a learned potential, which relaxed it where DFT didn't gives Mg2CoWO6 [R3] a volume after relaxation with a machine-learning potential only of 10.47 Å³ per atom, a formation energy after relaxation with a machine-learned potential only of -2.421 eV/atom and an energy above the hull after geometry optimization with a machine-learning force field alone of 37 meV per atom.
the learned potential PET-MAD, at its own relaxed structure and not DFT's gives TaCCl [Pmmn, no. 59] a volume after relaxation with a machine-learning potential only of 19.04 Å³ per atom, a formation energy after relaxation with a machine-learned potential only of -0.728 eV/atom and an energy above the hull after geometry optimization with a machine-learning force field alone of 273 meV per atom.
a learned potential, which relaxed it where DFT didn't gives LiH$_{3}$CO$_{4}$ [P1, no. 1] a volume after relaxation with a machine-learning potential only of 8.34 Å³ per atom.
the learned potential PET-MAD, at its own relaxed structure and not DFT's predicts that CsCuSe [P4/nmm, no. 129] has a volume after relaxation with a machine-learning potential only of 27.16 Å³ per atom, a formation energy after relaxation with a machine-learned potential only of -0.685 eV/atom and an energy above the hull after geometry optimization with a machine-learning force field alone of 175 meV per atom.
the learned potential PET-MAD, at its own relaxed structure and not DFT's gives Ac2TcO5 [P4/mmm] a volume after relaxation with a machine-learning potential only of 15.12 Å³ per atom, a formation energy after relaxation with a machine-learned potential only of -2.726 eV/atom and an energy above the hull after geometry optimization with a machine-learning force field alone of 227 meV per atom.
a learned potential, which relaxed it where DFT didn't gives KPt$_{2}$O$_{4}$ [P2$_{1}$/m, no. 11] a volume after relaxation with a machine-learning potential only of 15.31 Å³ per atom, a formation energy after relaxation with a machine-learned potential only of -0.872 eV/atom and an energy above the hull after geometry optimization with a machine-learning force field alone of 38 meV per atom.
a learned potential, which relaxed it where DFT didn't gives Rb$_{2}$Re$_{3}$Tc$_{3}$As$_{6}$ [P-6, no. 174] a volume after relaxation with a machine-learning potential only of 23.02 Å³ per atom, a formation energy after relaxation with a machine-learned potential only of -0.226 eV/atom and an energy above the hull after geometry optimization with a machine-learning force field alone of 84 meV per atom.
the learned potential PET-OMATPES, at its own relaxed structure and not DFT's gives LiTlMnO$_{3}$ [P-1, no. 2] a volume after relaxation with a machine-learning potential only of 13.57 Å³ per atom, a formation energy after relaxation with a machine-learned potential only of -1.686 eV/atom and an energy above the hull after geometry optimization with a machine-learning force field alone of 120 meV per atom.
the learned potential PET-MAD, at its own relaxed structure and not DFT's predicts that La$_{12}$Ir$_{5}$Al$_{2}$ [Imm2, no. 44] has a volume after relaxation with a machine-learning potential only of 29.39 Å³ per atom, a formation energy after relaxation with a machine-learned potential only of -0.537 eV/atom and an energy above the hull after geometry optimization with a machine-learning force field alone of 124 meV per atom.
a learned potential, which relaxed it where DFT didn't gives NaLiP$_{2}$O$_{6}$ [C222, no. 21] a volume after relaxation with a machine-learning potential only of 12.71 Å³ per atom, a formation energy after relaxation with a machine-learned potential only of -2.476 eV/atom and an energy above the hull after geometry optimization with a machine-learning force field alone of 84 meV per atom.
the learned potential PET-MAD, at its own relaxed structure and not DFT's predicts that Sc4Pd7As6 [Im-3m] has a volume after relaxation with a machine-learning potential only of 16.76 Å³ per atom, a formation energy after relaxation with a machine-learned potential only of -0.881 eV/atom and an energy above the hull after geometry optimization with a machine-learning force field alone of 86 meV per atom.
the learned potential PET-OMATPES, at its own relaxed structure and not DFT's gives RbMnSbAs [P4/nmm, no. 129] a volume after relaxation with a machine-learning potential only of 30.78 Å³ per atom, a formation energy after relaxation with a machine-learned potential only of -0.514 eV/atom and an energy above the hull after geometry optimization with a machine-learning force field alone of 56 meV per atom.
a learned potential, which relaxed it where DFT didn't gives Cs5AuSn4 [I-4] a volume after relaxation with a machine-learning potential only of 46.43 Å³ per atom, a formation energy after relaxation with a machine-learned potential only of -0.301 eV/atom and an energy above the hull after geometry optimization with a machine-learning force field alone of 47 meV per atom.
a learned potential, which relaxed it where DFT didn't gives LiAlS$_{2}$ (lithium aluminum disulfide) [Ibam, no. 72] a volume after relaxation with a machine-learning potential only of 19.25 Å³ per atom, a formation energy after relaxation with a machine-learned potential only of -1.412 eV/atom and an energy above the hull after geometry optimization with a machine-learning force field alone of 121 meV per atom.
a learned potential, which relaxed it where DFT didn't predicts that KNi$_{3}$P$_{2}$ [P-3m1, no. 164] has a volume after relaxation with a machine-learning potential only of 15.85 Å³ per atom, a formation energy after relaxation with a machine-learned potential only of -0.467 eV/atom and an energy above the hull after geometry optimization with a machine-learning force field alone of 57 meV per atom.
the learned potential PET-MAD, at its own relaxed structure and not DFT's gives KTcCuH9 [P1] a volume after relaxation with a machine-learning potential only of 11.02 Å³ per atom, a formation energy after relaxation with a machine-learned potential only of -0.114 eV/atom and an energy above the hull after geometry optimization with a machine-learning force field alone of 37 meV per atom.
the learned potential PET-MAD, at its own relaxed structure and not DFT's predicts that NaPdSe [Pbam, no. 55] has a volume after relaxation with a machine-learning potential only of 21.13 Å³ per atom, a formation energy after relaxation with a machine-learned potential only of -0.688 eV/atom and an energy above the hull after geometry optimization with a machine-learning force field alone of 110 meV per atom.
a learned potential, which relaxed it where DFT didn't predicts that BiMg$_{2}$AlO$_{6}$ [R3, no. 146] has a volume after relaxation with a machine-learning potential only of 10.52 Å³ per atom, a formation energy after relaxation with a machine-learned potential only of -2.420 eV/atom and an energy above the hull after geometry optimization with a machine-learning force field alone of 27 meV per atom.
a learned potential, which relaxed it where DFT didn't predicts that CeNi2Al [P63/mmc] has a volume after relaxation with a machine-learning potential only of 17.55 Å³ per atom, a formation energy after relaxation with a machine-learned potential only of -0.531 eV/atom and an energy above the hull after geometry optimization with a machine-learning force field alone of -5 meV per atom.
a learned potential, which relaxed it where DFT didn't gives RbVMoF$_{6}$ [P-3m1, no. 164] a volume after relaxation with a machine-learning potential only of 16.97 Å³ per atom, a formation energy after relaxation with a machine-learned potential only of -2.662 eV/atom and an energy above the hull after geometry optimization with a machine-learning force field alone of 173 meV per atom.
a learned potential, which relaxed it where DFT didn't gives BaPt$_{2}$O$_{4}$ [C2/m, no. 12] a volume after relaxation with a machine-learning potential only of 15.56 Å³ per atom, a formation energy after relaxation with a machine-learned potential only of -1.327 eV/atom and an energy above the hull after geometry optimization with a machine-learning force field alone of 61 meV per atom.
the learned potential PET-OMATPES, at its own relaxed structure and not DFT's gives CsAgUSCl$_{4}$ [Ima2, no. 46] a volume after relaxation with a machine-learning potential only of 27.76 Å³ per atom, a formation energy after relaxation with a machine-learned potential only of -1.762 eV/atom and an energy above the hull after geometry optimization with a machine-learning force field alone of 75 meV per atom.
a learned potential, which relaxed it where DFT didn't predicts that La$_{3}$Fe$_{2}$Mo$_{2}$O$_{13}$ [I4/mmm, no. 139] has a volume after relaxation with a machine-learning potential only of 12.07 Å³ per atom, a formation energy after relaxation with a machine-learned potential only of -2.662 eV/atom and an energy above the hull after geometry optimization with a machine-learning force field alone of 73 meV per atom.
a learned potential, which relaxed it where DFT didn't gives Mn3CP [I4/mcm] a volume after relaxation with a machine-learning potential only of 10.51 Å³ per atom, a formation energy after relaxation with a machine-learned potential only of -0.228 eV/atom and an energy above the hull after geometry optimization with a machine-learning force field alone of 111 meV per atom.